Simulation summary

Q: What does r2SCAN give for Mn2NiPd5 [I4/mmm]?
A: The Mn 3d partial density of states at the Fermi level per eV per Mn atom is 0.23, the Ni 3d partial density of states at the Fermi level per eV per Ni atom is 1.20 and the Pd 4d partial density of states at the Fermi level per eV per Pd atom is 0.49.

Task: estimate the r2SCAN result for Cu1 Ga2 Pd1 Sr1 [I4̄m2, no. 119].
Answer: Sr 4d partial density of states at the Fermi level per eV per Sr atom 0.35, Pd 4d partial density of states at the Fermi level per eV per Pd atom 0.22, Cu 3d partial density of states at the Fermi level per eV per Cu atom 0.11, Ga 4s partial density of states at the Fermi level per eV per Ga atom 0.063 and Ga 4p partial density of states at the Fermi level per eV per Ga atom 0.49

Task: estimate the r2SCAN result for Nb2 Ta3 Ti1 [Cmmm, no. 65].
Answer: Ti 3d partial density of states at the Fermi level per eV per Ti atom 1.39, Ta 5d partial density of states at the Fermi level per eV per Ta atom 1.04 and Nb 4d partial density of states at the Fermi level per eV per Nb atom 1.11

Task: estimate the r2SCAN result for Ir1 Rh2 Sn3 Y3 [P6̄2m, no. 189].
Answer: Y 4d partial density of states at the Fermi level per eV per Y atom 0.98, Rh 4d partial density of states at the Fermi level per eV per Rh atom 0.69, Ir 5d partial density of states at the Fermi level per eV per Ir atom 0.58, Sn 5s partial density of states at the Fermi level per eV per Sn atom 0.021 and Sn 5p partial density of states at the Fermi level per eV per Sn atom 0.97

Task: estimate the r2SCAN result for Ca2 Ga2 La1 Zn2 [R3̄m, no. 166].
Answer: Ca 3d partial density of states at the Fermi level per eV per Ca atom 0.39, La 5d partial density of states at the Fermi level per eV per La atom 1.07, La 4f partial density of states at the Fermi level per eV per La atom 0.073, Zn 3d partial density of states at the Fermi level per eV per Zn atom 0.010, Ga 4s partial density of states at the Fermi level per eV per Ga atom 0.011 and Ga 4p partial density of states at the Fermi level per eV per Ga atom 0.36

Q: What does r2SCAN give for Au1 Hf1 Pd1 [C2/m, no. 12]?
A: The Hf 5d partial density of states at the Fermi level per eV per Hf atom is 0.48, the Pd 4d partial density of states at the Fermi level per eV per Pd atom is 0.083 and the Au 5d partial density of states at the Fermi level per eV per Au atom is 0.040.

Q: What does r2SCAN give for Hf3 N8 Ta1 Zr3 [R3̄m, no. 166]?
A: The Hf 5d partial density of states at the Fermi level per eV per Hf atom is 0.25, the Zr 4d partial density of states at the Fermi level per eV per Zr atom is 0.47, the Ta 5d partial density of states at the Fermi level per eV per Ta atom is 0.58 and the N 2p partial density of states at the Fermi level per eV per N atom is 0.089.

Task: estimate the r2SCAN result for Cu2 La1 Mg2 Sn2 [R3̄m, no. 166].
Answer: La 5d partial density of states at the Fermi level per eV per La atom 0.78, La 4f partial density of states at the Fermi level per eV per La atom 0.064, Cu 3d partial density of states at the Fermi level per eV per Cu atom 0.049, Sn 5s partial density of states at the Fermi level per eV per Sn atom 0.006 and Sn 5p partial density of states at the Fermi level per eV per Sn atom 0.13

Q: What does r2SCAN give for Sc4Rh2ZnGa [R-3m]?
A: The Sc 3d partial density of states at the Fermi level per eV per Sc atom is 0.49, the Rh 4d partial density of states at the Fermi level per eV per Rh atom is 0.35, the Zn 3d partial density of states at the Fermi level per eV per Zn atom is 0.011, the Ga 4s partial density of states at the Fermi level per eV per Ga atom is 0.038 and the Ga 4p partial density of states at the Fermi level per eV per Ga atom is 0.28.

Q: What does r2SCAN give for Ca2Mg2Cu [Cmc21]?
A: The Ca 3d partial density of states at the Fermi level per eV per Ca atom is 0.59 and the Cu 3d partial density of states at the Fermi level per eV per Cu atom is 0.053.

Task: estimate the r2SCAN result for Al1 Ni3 [Pmmn, no. 59].
Answer: Ni 3d partial density of states at the Fermi level per eV per Ni atom 1.00 and Al 3p partial density of states at the Fermi level per eV per Al atom 0.22

Q: What does r2SCAN give for Cu1 Mg1 Sr2 Zn2 [Ibam, no. 72]?
A: The Sr 4d partial density of states at the Fermi level per eV per Sr atom is 0.83, the Cu 3d partial density of states at the Fermi level per eV per Cu atom is 0.080 and the Zn 3d partial density of states at the Fermi level per eV per Zn atom is 0.005.

Q: What does r2SCAN give for Mg1 Si1 [Cmcm, no. 63]?
A: The Si 3p partial density of states at the Fermi level per eV per Si atom is 0.26.

Q: What does r2SCAN give for Pd6SnTe2 [I4mm]?
A: The Pd 4d partial density of states at the Fermi level per eV per Pd atom is 0.30, the Sn 5s partial density of states at the Fermi level per eV per Sn atom is 0.028, the Sn 5p partial density of states at the Fermi level per eV per Sn atom is 0.33, the Te 5s partial density of states at the Fermi level per eV per Te atom is 0.022 and the Te 5p partial density of states at the Fermi level per eV per Te atom is 0.58.

Task: estimate the r2SCAN result for Cu1 Sn1 U1 [P6₃/mmc, no. 194].
Answer: U 6d partial density of states at the Fermi level per eV per U atom 0.31, U 5f partial density of states at the Fermi level per eV per U atom 0.52, Cu 3d partial density of states at the Fermi level per eV per Cu atom 0.045, Sn 5s partial density of states at the Fermi level per eV per Sn atom 0.005 and Sn 5p partial density of states at the Fermi level per eV per Sn atom 0.12

Q: What does r2SCAN give for Ag2 Au2 Zn1 [Cmc2₁, no. 36]?
A: The Ag 4d partial density of states at the Fermi level per eV per Ag atom is 0.040, the Au 5d partial density of states at the Fermi level per eV per Au atom is 0.056 and the Zn 3d partial density of states at the Fermi level per eV per Zn atom is 0.004.